Relaxed structures from a DFT study of Pb on Cd's site in CdTe (F-43m)

They can include metastable forms, forms that only their symmetry keeps from distorting, and reference structures, such as a clean host or a free molecule. Many lattices were held, and may come from another functional. Learned potentials proposed many of the starting structures, and made any amorphous part.

A supercell with the defect (107 Cd, 1 Pb and 108 Te atoms), relaxed in r2SCAN:
216
Lattice="0 0 19.6721 0 19.6724 0 -19.6724 0 0" pbc="T T T"
Cd -13.114 0 0.001
Cd -6.559 -0.001 0.001
Cd -9.836 3.28 0
Cd -3.331 3.331 0.004
Cd -6.58 6.58 0.005
Cd 0 6.559 0
Cd -16.393 9.837 -0.001
Cd -9.836 9.835 0
Cd -3.28 9.837 0
Cd -13.091 13.091 0.006
Cd 0 13.115 0
Cd -16.34 16.341 0.001
Cd -9.837 16.392 0
Pb -19.666 19.663 0.011
Te -11.475 1.64 1.64
Te -4.921 1.642 1.642
Te -8.2 4.92 1.642
Te -1.642 4.922 1.642
Te -18.033 8.198 1.64
Te -11.465 8.207 1.648
Te -4.92 8.201 1.641
Te -14.753 11.472 1.642
Te -8.208 11.465 1.648
Te -1.64 11.476 1.64
Te -18.031 14.753 1.641
Te -11.472 14.753 1.642
Te -14.753 18.031 1.641
Te -8.198 18.033 1.64
Te -14.714 4.959 1.651
Te -4.96 14.713 1.651
Te -17.884 1.795 1.788
Te -1.797 17.882 1.791
Cd -16.34 0 3.332
Cd -9.837 0.001 3.28
Cd -3.338 0.004 3.337
Cd -13.107 3.283 3.283
Cd -6.561 3.281 3.28
Cd -0.004 3.337 3.336
Cd -16.39 6.567 3.282
Cd -9.835 6.559 3.283
Cd -3.282 6.562 3.28
Cd -13.114 9.839 3.283
Cd -6.559 9.835 3.283
Cd -0.001 9.837 3.28
Cd -16.393 13.113 3.28
Cd -9.839 13.114 3.284
Cd -3.283 13.107 3.284
Cd 0 16.34 3.333
Cd -13.113 16.393 3.28
Cd -6.567 16.39 3.283
Te -8.2 1.642 4.92
Te -1.642 1.642 4.921
Te -11.471 4.924 4.924
Te -4.918 4.918 4.918
Te -14.749 8.201 4.923
Te -8.197 8.197 4.922
Te -1.642 8.2 4.92
Te -18.031 11.472 4.92
Te -11.476 11.475 4.922
Te -4.924 11.471 4.924
Te -8.201 14.749 4.924
Te -14.754 14.754 4.918
Te -18.031 18.031 4.919
Te -11.472 18.031 4.92
Te -14.714 1.65 4.958
Te -18.021 4.959 4.959
Te -1.65 14.714 4.959
Te -4.96 18.021 4.96
Cd -6.583 0.006 6.583
Cd 0 0 6.558
Cd -16.389 3.283 6.566
Cd -9.834 3.284 6.558
Cd -3.281 3.281 6.561
Cd -13.112 6.561 6.56
Cd -6.558 6.558 6.558
Cd -0.006 6.582 6.582
Cd -16.389 9.839 6.558
Cd -9.836 9.837 6.559
Cd -3.284 9.834 6.558
Cd -19.667 13.09 6.582
Cd -13.115 13.115 6.558
Cd -6.56 13.112 6.561
Cd -16.393 16.393 6.559
Cd -9.838 16.389 6.558
Cd -3.283 16.389 6.566
Cd -13.091 19.667 6.582
Te -18.033 1.64 8.197
Te -11.465 1.648 8.207
Te -4.92 1.642 8.2
Te -14.749 4.924 8.201
Te -8.196 4.921 8.197
Te -1.642 4.92 8.2
Te -18.025 8.207 8.207
Te -11.474 8.198 8.199
Te -4.921 8.196 8.197
Te -14.751 11.475 8.197
Te -8.198 11.474 8.199
Te -1.648 11.464 8.208
Te -4.924 14.749 8.202
Te -18.031 14.753 8.2
Te -11.476 14.751 8.197
Te -14.753 18.031 8.2
Te -8.208 18.024 8.208
Te -1.64 18.033 8.197
Cd -16.393 0.001 9.835
Cd -9.836 0 9.837
Cd -3.28 0 9.835
Cd -13.114 3.284 9.838
Cd -6.558 3.284 9.835
Cd 0 3.28 9.835
Cd -16.389 6.559 9.838
Cd -9.836 6.559 9.836
Cd -3.284 6.558 9.835
Cd -13.114 9.836 9.836
Cd -6.559 9.836 9.836
Cd 0 9.836 9.837
Cd -16.389 13.115 9.834
Cd -9.837 13.114 9.836
Cd -3.284 13.114 9.838
Cd -13.115 16.389 9.833
Cd -6.559 16.389 9.838
Cd -0.001 16.393 9.835
Te -14.752 1.642 11.472
Te -8.206 1.647 11.466
Te -1.639 1.64 11.475
Te -18.031 4.92 11.472
Te -11.475 4.921 11.476
Te -4.923 4.923 11.472
Te -14.751 8.197 11.476
Te -8.198 8.198 11.474
Te -1.647 8.206 11.466
Te -18.025 11.466 11.465
Te -11.474 11.474 11.474
Te -4.921 11.475 11.476
Te -14.749 14.749 11.471
Te -8.197 14.751 11.476
Te -1.641 14.752 11.472
Te -18.033 18.033 11.474
Te -11.466 18.025 11.465
Te -4.92 18.031 11.472
Cd -13.09 0.006 13.09
Cd 0 0 13.113
Cd -16.392 3.281 13.11
Cd -9.838 3.284 13.113
Cd -3.282 3.282 13.107
Cd -19.667 6.58 13.092
Cd -13.115 6.558 13.115
Cd -6.56 6.56 13.112
Cd -16.389 9.835 13.113
Cd -9.837 9.836 13.113
Cd -3.283 9.837 13.114
Cd -13.112 13.112 13.112
Cd -6.558 13.114 13.115
Cd -0.006 13.091 13.09
Cd -16.39 16.391 13.106
Cd -9.835 16.389 13.113
Cd -3.281 16.392 13.11
Cd -6.58 19.667 13.092
Te -4.955 1.649 14.717
Te -8.2 4.923 14.75
Te -1.649 4.955 14.717
Te -4.923 8.2 14.75
Te -14.749 11.471 14.749
Te -18.021 14.714 14.714
Te -11.471 14.749 14.749
Te -14.714 18.022 14.714
Te -18.03 1.642 14.75
Te -11.472 1.642 14.752
Te -14.754 4.918 14.754
Te -18.031 8.201 14.752
Te -11.475 8.196 14.751
Te -8.197 11.475 14.751
Te -1.642 11.472 14.752
Te -4.918 14.754 14.754
Te -8.201 18.031 14.752
Te -1.642 18.03 14.751
Cd -16.336 0.005 16.336
Cd -19.668 3.331 16.341
Cd -0.005 16.337 16.335
Cd -3.331 19.669 16.341
Cd -9.837 0 16.392
Cd -13.111 3.281 16.391
Cd -6.566 3.282 16.39
Cd -16.392 6.562 16.39
Cd -9.837 6.558 16.389
Cd -3.282 6.565 16.39
Cd -13.114 9.835 16.389
Cd -6.558 9.837 16.389
Cd 0 9.837 16.392
Cd -16.389 13.107 16.39
Cd -9.835 13.114 16.389
Cd -3.281 13.111 16.391
Cd -13.107 16.39 16.389
Cd -6.562 16.392 16.391
Te -1.777 1.777 17.895
Te -17.885 17.886 17.879
Te -14.75 1.642 18.03
Te -8.197 1.639 18.033
Te -18.03 4.922 18.03
Te -11.472 4.92 18.031
Te -4.955 4.955 18.023
Te -14.752 8.2 18.031
Te -8.206 8.206 18.025
Te -1.639 8.197 18.033
Te -18.033 11.476 18.033
Te -11.465 11.465 18.025
Te -4.92 11.472 18.03
Te -14.715 14.715 18.023
Te -8.2 14.752 18.031
Te -1.642 14.752 18.03
Te -11.475 18.033 18.033
Te -4.921 18.03 18.03
Cd -16.336 3.337 19.667
Cd -13.09 6.582 19.666
Cd -6.583 13.09 19.666
Cd -3.338 16.335 19.668
